First-principles data

Compound  Symmetry  System  Theory  Remark  Result
adsorbed cyclo-C(CH3)(SiH2)CHCHCHCH on the Si-terminated (210) surface of HfSi (indexed with b < c < a)  -  -  optB88-vdW//rev-vdW-DF2  the same calculation in rev-vdW-DF2 missed its lab check  ΔE_form with CH4, SiH4 and H2 gases as the energy reference 5.04 eV
amorphous In-Ga-Zn oxide (In:Ga:Zn = 1:3:6)  -  O atom (bonded to 1 In, 1 Ga and 2 Zn; 3.85 Å from the defect) at interstitial H (charge -1; as H on metal; nearest metals Ga at 1.6 Å, Ga at 2.0 Å, Ga at 2.9 Å, In at 3.0 Å and Zn at 3.3 Å)  HSE06 on r²SCAN geometries  such values missed their lab check; a learned potential made the glass; usually not the lowest form at this charge  ¹⁷O C_Q 2.40 MHz
gaseous AsMe2(SiMe3)  -  name: dimethyl(trimethylsilyl)arsine  binary-encounter-Bethe (BEB) theory on G0W0 levels//ωB97X-D3(BJ)  not checked against measurements  kiz (Maxwellian, Te = 2 eV) 9.7e-16 m³/s; kiz (Maxwellian, Te = 3 eV) 6.7e-15 m³/s; kiz (Maxwellian, Te = 5 eV) 3.9e-14 m³/s; kiz (Maxwellian, Te = 10 eV) 1.9e-13 m³/s
amorphous Hf2Si2O5N2 network  -  one He atom, at one cell's bottleneck, in a ring of 3 Hf, 2 Si, 2 N and 3 O atoms, centred 1.93 Å from the nearest atom of the undisturbed glass, closest contact He to O 2.08 Å  rev-vdW-DF2 on r²SCAN+rVV10 geometries  not checked against measurements; a learned potential made the glass  permeation barrier (highest point on the lowest-barrier path through the glass, relative to the free gas) 0.92 eV; Ea for diffusion (highest transition state on the easiest route through the glass vs. the most stable site) 0.92 eV
TaSi2  P6222  P migration by the interstitial mechanism, on the way P takes a site of Si and pushes that atom out, in the fastest direction, along [001], under 1 bar of P2, as if the solution stayed dilute and no compound formed  r²SCAN+rVV10 + harmonic transition-state theory on rescaled r²SCAN geometries and vibrations  not checked against measurements; one saddle of the network is mostly a move of host atoms, with an assumed prefactor  log10 permeability in atoms/(m·s) at 100 °C -34.3; log10 permeability in atoms/(m·s) at 400 °C -11.4; log10 permeability in atoms/(m·s) at 800 °C -0.7
4H-SiC  P63mc  Ag on Si's site, 4H polytype, hexagonal (h) Si site, neutral, 3 unpaired electrons  r²SCAN + T-matrix  not checked against measurements; leaves out scattering by the defect's spin or reorientation  lowest resonant phonon-scattering frequency, sharp or broad, from the scattering phase shifts 3.8 THz
a-InGaO (In:Ga = 3:1)  -  In atom (neighbours O at 2.06, 2.13, 2.16 and 2.19 Å; H at 1.87 Å; nearest metal Ga at 3.14 Å; 1.87 Å from the defect) at interstitial H (charge -1; as H on metal; nearest metals In at 1.9 Å, In at 2.0 Å, Ga at 2.7 Å, In at 3.2 Å and In at 3.2 Å)  LAK ΔSCF on r²SCAN geometries  not checked against measurements; a learned potential made the glass; usually not the lowest form at this charge; includes a lasting rearrangement of the glass; without the cell's charged background, about 0.2 eV higher per unit of positive charge  ΔEB(In 3d) with respect to the pristine-film In average 0.05 eV
ruthenium aluminide  Pm-3m  randomly distributed Rh_Ru substitutional defects, c = 6.1/100 per lattice site, or 12% relative to Ru sites only  DFT (PBEsol)  -  rms displacement u_rms of atoms from their lattice sites 0.01 Å; maximum principal strain of any cell against the equal-volume ideal crystal, uncertainty up to 2 percentage points 0.1 %